## O vacancy near the amorphous Y2O3/amorphous SiO2 interface, 0.7 Å into the amorphous Y2O3 from interface 1, total charge 0, reaction: the O vacancy + H2 → 2 H on its cations
r²SCAN results
remark: one path at one site in one model; the H2 is bound to the site; not checked against measurements
energy of the transition state relative to the neutral site alone and H2 in the gas: 0.82 eV
energy of the final state relative to the neutral site alone and H2 in the gas: -0.44 eV

## a regular Hf-O bond near the interface of amorphous HfO2 on amorphous SiO2 (model 2), 0.9 Å into the amorphous HfO2 from interface 1, total charge 0, reaction: among the atoms of Hf-O + H2, a step that breaks Hf-O and H-H and forms Hf-O, Hf-H, Hf-O and O-H
HSE results
remark: one path at one site in one model; a more direct path may be much lower; may include a change elsewhere in the stack; not checked against measurements
energy of the transition state relative to the neutral site alone and H2 in the gas: 1.83 eV